DFT results

## 3C-SiC (F4̄3m), substitutional Mo impurity at the C site, defect charge +2, Mo in a relaxed off-site position, scattering by free carriers excluded, 1e20 defects per cm³
HSE06 (partly with r²SCAN force constants) + T-matrix and Boltzmann transport results
remark: the same calculation in r2SCAN missed its lab check on dopants that give free carriers; may not be converged in the phonon mesh; from a small supercell, whose images affect the defect strongly
lattice thermal conductivity at 300 K (with only the defect's mass change): 216 W/(m K)